Calculations on Pt2CuGa intermetallic (No. 69) with r2SCAN yield a density of states within about 0.4 eV of the Fermi level of 0.242 states/eV per atom.